{"formula": "GaIn3As4 (strain: +1.3%)", "xc": "HSE with spin-orbit coupling, exact exchange interpolated by composition", "min(ΔEΓX, ΔEΓL) [eV]": 0.682}
{"formula": "In2AsP at −1% strain", "xc": "HSE with spin-orbit coupling, exact exchange interpolated by composition", "min(ΔEΓX, ΔEΓL) [eV]": 0.936}